First-principles data

crystal  theory  result
F-43m ZnS(110) grown on F-43m InAs(110)  r²SCAN+rVV10  work of separation (WoS) 0.35 J m⁻²; smallest cross-interface atomic separation 2.33 Å; dipole potential step across the interface 0.22 eV
P4/nmm ZrSiSe(001) grown on P6<sub>3</sub>/mmc Ti<sub>3</sub>AlC<sub>2</sub>(0001)  r²SCAN+rVV10  work of separation (WoS) 2.99 J m⁻²; smallest cross-interface atomic separation 2.55 Å; ΔΦ (ZrSiSe relative to Ti<sub>3</sub>AlC<sub>2</sub>) 0.17 eV
Bi(0001) on N-ended TaN(11−21) (ε-TaN structure)  r²SCAN+rVV10  interfacial cleavage energy 1.01 J m⁻²; work of adhesion (limited to the metal's work of cohesion) 0.62 J m⁻²; angle of contact 0 deg; interfacial separation 1.64 Å
I-42d CuAlS2(110) on Fm-3m PbS(110)  r²SCAN+rVV10  work of separation (WoS) 0.74 J m⁻²; smallest cross-interface atomic separation 2.26 Å; dipole potential step across the interface 1.38 eV